Computed values

the surface reaction Ru(CO)4_ads → Ru(CO)3_ads + CO_ads on Ru(0001) with a H precoverage of 9.8 × 10¹⁴ atoms/cm² (surface cell area 1.02 nm²) was studied in rev-vdW-DF2 (remark: this method missed its lab check on clean surfaces' barriers), where its transition-state energy relative to the gas-phase reactant equals -3.38 eV.
HI(ads) → H(ads) + I(ads) over Mo(110) at 1.7 nm⁻² C6H6 precoverage (surface cell area 1.75 nm²) was studied in r²SCAN+rVV10//rev-vdW-DF2 (remark: the same calculation in rev-vdW-DF2 missed its lab check on clean surfaces' barriers; any barrier to entering the layer is left out), where its transition-state energy relative to the gas-phase reactant equals -0.95 eV.
Within optB88-vdW//rev-vdW-DF2, the reaction CH3CH2I* → C2H5* + I* on Ir(111) precovered with 1.9 (MeCp) per nm² (1.61 nm² cell) (remark: the same calculation in rev-vdW-DF2 missed its lab check on clean surfaces' barriers; any barrier to entering the layer is left out; further bonds break past the saddle) is found to have a transition-state energy relative to the gas-phase reactant of -0.58 eV.
Within RPBE//rev-vdW-DF2, the reaction Rh(acac)(CO)2* → Rh(acac)(CO)* + CO* on Rh(211) precovered with 7.9 O per nm² (1.78 nm² cell, acac: acetylacetonate) is found to have a transition-state energy relative to the gas-phase reactant of 2.41 eV.